We ran HSE06 on neutral Cuᵢ in AuCu₂La₂ (No. 127) (30-atom simulation cell) and found that its average DOS within approximately ±0.4 eV of the Fermi level is 0.597 states/eV per atom. When Bi_{Ta} in L12 Co₃Ta (No. 221) (on 1 of 8 sublattice sites) is calculated with rev-vdW-DF2, the average DOS within approximately ±0.4 eV of the Fermi level is 1.127 states/eV per atom. When Y6Co2Zn (Immm) is calculated with r2SCAN, the average DOS within approximately ±0.4 eV of the Fermi level is 0.974 states/eV per atom. When Ag₂BaSb₂ (No. 67) is calculated with HSE06, the average DOS within approximately ±0.4 eV of the Fermi level is 0.248 states/eV per atom. We ran r2SCAN+SOC on neutral v_{As} in As₃La₈NP₃ (No. 166) (30-atom simulation cell) and found that its average DOS within approximately ±0.4 eV of the Fermi level is 0.566 states/eV per atom. We ran HSE03 on Cl_{O} in O₃Ru (No. 182) (on 1 of 18 sublattice sites) and found that its average DOS within approximately ±0.4 eV of the Fermi level is 0.399 states/eV per atom. We ran optB88-vdW on In_{Mg} in LaMgY (No. 107) (on 1 of 9 sublattice sites) and found that its average DOS within approximately ±0.4 eV of the Fermi level is 1.213 states/eV per atom. When Mn substituting for Mo in Nb3Mo2 (I4/mmm) (1 in 10) is calculated with r2SCAN, the average DOS within approximately ±0.4 eV of the Fermi level is 0.749 states/eV per atom. When neutral Cu_{Mg} in Cu₄MgPt (No. 216) (24-atom simulation cell) is calculated with r2SCAN+SOC, the average DOS within approximately ±0.4 eV of the Fermi level is 0.357 states/eV per atom. When NbCo4Al5 (P4/mmm) is calculated with AM05, the average DOS within approximately ±0.4 eV of the Fermi level is 0.527 states/eV per atom. When a neutral H interstitial in ZrTa2NbN4 (P-6m2) (32-atom cell) is calculated with vdW-DF-cx, the average DOS within approximately ±0.4 eV of the Fermi level is 0.245 states/eV per atom. When Hf₂Te₆Ti (No. 164) is calculated with HSE06+D3(BJ), the average DOS within approximately ±0.4 eV of the Fermi level is 0.202 states/eV per atom.